DFT results

At the r2SCAN-D4//ωB97X-D3(BJ) level, the gas-phase ion-pair formation e⁻ + Sn(iPr)(NMe2) → Sn(iPr)⁺ + NMe2⁻ + e⁻ (remark: not checked against measurements) shows a 0 K thermochemical limit for the reaction of 8.80 eV. According to a collision-limit estimate on r2SCAN-D4//PBE0-D3(BJ), the gas-phase reaction SiEt → Si + Et (remark: not checked against measurements) has a log10 of an upper bound on the high-pressure rate constant in s⁻¹ at 200 °C of -11.5, a log10 of an upper bound on the high-pressure rate constant in s⁻¹ at 300 °C of -6.6 and a log10 of an upper bound on the high-pressure rate constant in s⁻¹ at 400 °C of -3.1.